Calculated properties

We ran r²SCAN on monoclinic KO3 in #4 (remark: doubtful: differences from other cells or methods may come from unequal k-meshes, smearings or other settings; without LO-TO splitting) and found that its ω_max(Γ) is 1083 cm⁻¹.
When Y2C electride in #166 is calculated with GGA-PBEsol, the C13 is 21.76 GPa, the C33 is 102.4 GPa, the C44 is 11.65 GPa, the VRH Poisson's ratio is 0.309, the longitudinal acoustic velocity (polycrystalline average) is 4.581 km s⁻¹ and the vt (polycrystal) is 2.408 km s⁻¹.
We ran MACE-MPA-0 (machine-learned potential) on hexagonal Mg5Ag in #189 and found that its formation energy is -0.1 eV atom⁻¹.
When cubic Zr3Sb in #221 is calculated with rev-vdW-DF2, the formation energy is -0.4 eV atom⁻¹.
When orthorhombic SnPbBaO4 in #63 is calculated with HSE, the frequency of the lowest Γ-point optical mode (negative values denote imaginary frequencies) is -124.1 cm⁻¹.
When Pd5Ag3 in Cmmm (-0.8% uniaxial strain along [010]) is calculated with GGA-PBEsol, the frequency of the lowest Γ-point optical mode (negative values denote imaginary frequencies) is 92.19 cm⁻¹.
We ran PBEsol+D3 on tetragonal PbMgCs2Se4 in #121 and found that its frequency of the lowest Γ-point optical mode (negative values denote imaginary frequencies) is 52.80 cm⁻¹.
When rhombohedral ordered Ge0.375Si0.625 in #160 ([0001] axis strained uniaxially by -0.8%) is calculated with PET-OMAD-S (machine-learned potential), the volume per atom is 21 Å³ per atom.
When cubic AlCu2Ti in #225 (+1.6% (001) biaxial strain, out-of-plane dimension fixed) is calculated with GGA-PBEsol, the DOS within ~0.2 eV of EF is 0.437 states/eV per atom, the avg. Fermi velocity vF is 4.842 10⁵ m/s, the strain energy is 6.332 meV/atom and the average in-plane stress (tensile positive) is 4.658 GPa.
When rhombohedral InYMgSiO6 in #146 is calculated with GGA-PBEsol, the volume per atom is 10 Å³ per atom.
We ran r²SCAN on beta-Ga2O3 in C2/m (+1.2% biaxial strain in the (100) plane) and found that its largest O–ligand distance in the first coordination shell is 2.098 angstrom and its out-of-plane strain ε⊥ for the (100) orientation is -1.431 %.
We ran MS-PBEl on Pt2P3N in P21 and found that its mixing energy relative to PtN2 and PtP2 in the Pa-3 structure is 71.32 meV/atom.
We ran GW (G0W0 from HSE06) on tetragonal Al5GaP6 in #115 and found that its calculated min. direct gap is 2.478 eV.
When tetragonal Pt3Pd3La4Li2 in #139 is calculated with PET-MAD-S 1.6 (machine-learned potential) (remark: without LO-TO splitting), the ω_max(Γ) is 365 cm⁻¹.
When rhombohedral LaInTe2 in #160 is calculated with LAK, the calculated min. direct gap is 1.824 eV.
We ran HSE on LaSc2Ga2N5 in R-3m and found that its calculated Eg is 1.1 eV.